Simulation summary

r2SCAN predicts that Sc3Pt2 (R-3) has an average Bader charge of Sc of 1.58 e and an average Bader charge of Pt of -2.37 e.
r2SCAN predicts that Y5CS5 (C2/m) has an average Bader charge of Y of 1.91 e, an average Bader charge of C of -2.32 e and an average Bader charge of S of -1.44 e.
r2SCAN gives PbRh2(SeO3)4 (P1) an average Bader charge of Pb of 1.54 e, an average Bader charge of Rh of 1.47 e, an average Bader charge of Se of 2.04 e and an average Bader charge of O of -1.05 e.
r2SCAN predicts that Ba2YNbO6 (Fm-3m) has an average Bader charge of Ba of 1.59 e, an average Bader charge of Y of 2.20 e, an average Bader charge of Nb of 2.87 e and an average Bader charge of O of -1.38 e.
r2SCAN predicts that ZrRuIrAl (F-43m) has an average Bader charge of Zr of 1.72 e, an average Bader charge of Ru of -1.28 e, an average Bader charge of Ir of -2.29 e and an average Bader charge of Al of 1.85 e.
r2SCAN+rVV10 predicts that Hf2TaSe6 (C2/m) has an average Bader charge of Hf of 2.03 e, an average Bader charge of Ta of 1.82 e and an average Bader charge of Se of -0.98 e.
r2SCAN gives Sc3Co2Si3 (Cmcm) an average Bader charge of Sc of 1.55 e, an average Bader charge of Co of -0.86 e and an average Bader charge of Si of -0.98 e.
r2SCAN predicts that TaNi6Zn (P-6m2) has an average Bader charge of Ta of 1.29 e, an average Bader charge of Ni of -0.28 e and an average Bader charge of Zn of 0.41 e.
r2SCAN+rVV10 predicts that Rb3Mg2NpSe6 (C2/m) has an average Bader charge of Rb of 0.78 e, an average Bader charge of Mg of 1.69 e, an average Bader charge of Np of 1.92 e and an average Bader charge of Se of -1.27 e.
r2SCAN+rVV10 gives Li3Y2PuTe6 (C2/m) an average Bader charge of Li of 0.91 e, an average Bader charge of Y of 1.86 e, an average Bader charge of Pu of 1.59 e and an average Bader charge of Te of -1.34 e.
r2SCAN predicts that Sr2CaSi2 (Immm) has an average Bader charge of Sr of 1.28 e, an average Bader charge of Ca of 1.28 e and an average Bader charge of Si of -1.92 e.
r2SCAN predicts that Na2AuSn3 (P6_3/mmc) has an average Bader charge of Na of 0.83 e, an average Bader charge of Au of -0.92 e and an average Bader charge of Sn of -0.25 e.
r2SCAN predicts that AgZr2F11 (Ibam) has an average Bader charge of Ag of 1.64 e, an average Bader charge of Zr of 2.88 e and an average Bader charge of F of -0.67 e.
r2SCAN predicts that Y2AgZn3 (Fmmm) has an average Bader charge of Y of 1.66 e, an average Bader charge of Ag of -1.16 e and an average Bader charge of Zn of -0.72 e.
r2SCAN gives MgCdPdO4 (Imma) an average Bader charge of Mg of 1.75 e, an average Bader charge of Cd of 1.28 e, an average Bader charge of Pd of 1.47 e and an average Bader charge of O of -1.13 e.
r2SCAN predicts that L21 PrAu2In has an average Bader charge of Pr of 1.63 e, an average Bader charge of Au of -1.00 e and an average Bader charge of In of 0.36 e.
r2SCAN+rVV10 gives CsIn2AcI6 (R3) an average Bader charge of Cs of 0.84 e, an average Bader charge of In of 0.64 e, an average Bader charge of Ac of 2.04 e and an average Bader charge of I of -0.70 e.
r2SCAN gives PbBAsO5 (P3_1) an average Bader charge of Pb of 1.56 e, an average Bader charge of B of 2.44 e, an average Bader charge of As of 2.82 e and an average Bader charge of O of -1.36 e.
r2SCAN gives Sc3Zr3CuTe2 (P-62m) an average Bader charge of Sc of 1.30 e, an average Bader charge of Zr of 0.62 e, an average Bader charge of Cu of -2.22 e and an average Bader charge of Te of -1.77 e.
r2SCAN+U predicts that K2LiPuCl6 (P21/c) has an average Bader charge of K of 0.88 e, an average Bader charge of Li of 0.92 e, an average Bader charge of Pu of 2.05 e and an average Bader charge of Cl of -0.79 e.
r2SCAN+U gives Ca2CrTaO6 (I4/m) an average Bader charge of Ca of 1.62 e, an average Bader charge of Cr of 1.91 e, an average Bader charge of Ta of 2.97 e and an average Bader charge of O of -1.35 e.
r2SCAN+U gives CuFeF6 (R-3) an average Bader charge of Cu of 1.80 e, an average Bader charge of Fe of 2.19 e and an average Bader charge of F of -0.67 e.
r2SCAN+rVV10 predicts that C17H22N2O2 (P1) has an average Bader charge of C of 0.13 e, an average Bader charge of H of 0.13 e, an average Bader charge of O of -1.30 e and an average Bader charge of N of -1.22 e.
r2SCAN+U gives RbNa2Fe3(P2O7)2Cl (C2/c) an average Bader charge of Rb of 0.90 e, an average Bader charge of Na of 0.90 e, an average Bader charge of Fe of 1.53 e, an average Bader charge of P of 3.87 e, an average Bader charge of O of -1.57 e and an average Bader charge of Cl of -0.75 e.
r2SCAN gives EuCo2Ga8 (Pbam) an average Bader charge of Eu of 1.23 e, an average Bader charge of Co of -0.56 e and an average Bader charge of Ga of -0.01 e.
r2SCAN predicts that NiIr2Sn4 (R-3m) has an average Bader charge of Ni of -0.24 e, an average Bader charge of Ir of -1.22 e and an average Bader charge of Sn of 0.67 e.
r2SCAN gives Ba4RhO6 (R-3c) an average Bader charge of Ba of 1.52 e, an average Bader charge of Rh of 1.45 e and an average Bader charge of O of -1.25 e.
r2SCAN+U gives CoFeCrO4 (P4_122) an average Bader charge of Co of 1.38 e, an average Bader charge of Fe of 1.90 e, an average Bader charge of Cr of 1.86 e and an average Bader charge of O of -1.28 e.
r2SCAN gives Ta11Nb4B20 (Immm) an average Bader charge of Ta of 1.20 e, an average Bader charge of Nb of 1.42 e and an average Bader charge of B of -0.94 e.
r2SCAN gives Sr2Ni2Zn15 (R-3m) an average Bader charge of Sr of 1.31 e, an average Bader charge of Ni of -0.27 e and an average Bader charge of Zn of -0.14 e.
r2SCAN+rVV10 gives Fr2AgAmI6 (Fm-3m) an average Bader charge of Fr of 0.86 e, an average Bader charge of Ag of 0.44 e, an average Bader charge of Am of 1.60 e and an average Bader charge of I of -0.62 e.
r2SCAN predicts that Sr4Zr4O11 (P1) has an average Bader charge of Sr of 1.57 e, an average Bader charge of Zr of 2.34 e and an average Bader charge of O of -1.42 e.